Simulation summary

We ran DFT-LDA on tetragonal Mg2PbPBr3 (space group P4/mmm) and found that its DOS within ~0.2 eV of EF is 0.133 states/eV per atom.
We ran DFT (PBEsol) on orthorhombic Ti2N2O (space group Cmc21) (+1% uniaxial deformation along [100]) (remark: doubtful: the k-points may have missed a band edge, or a crossing of bands) and found that its conduction-band effective mass is 0.94 m_0.